cubic Al4Sb3As (space group P-43m), Ni(i) center, ordered alloy
functional: HSE06
minimum Ni–Al interatomic distance in charge state +1: 2.73 Å
minimum Ni–As interatomic distance in charge state 0: 2.44 Å